When Pd<sub>2</sub>InAl (P4/mmm) is calculated with DFT-PBEsol, the single-crystal elastic constant C33 is 188.1 GPa, the single-crystal elastic constant C44 is 59.92 GPa, the free-carrier plasma energy averaged over all directions is 7.281 eV, the free-carrier plasma energy in the ab plane is 7.572 eV, the Drude plasma frequency for light polarized along c is 6.663 eV and the orientation-averaged ρλ product is 9.451 10⁻¹⁶ Ω m².